DFT results

Compound  Case  Theory  Remark  E_VBM − EF (pristine host, rigid bands, equal hole concentration) [eV]  Rigid-band density of states at the Fermi level of the undoped host at the same hole concentration [per eV per cm³]
SiGe (F-43m) at a substitutional Tl doping level of 7.3×10²⁰ cm⁻³ (Si-site dopant fraction x = 3.12%)  ordered alloy, periodic array of neutral dopants, at the undoped r2SCAN lattice, no spin-orbit coupling  DFT (r2SCAN)  not checked against measurements  0.296  4e+21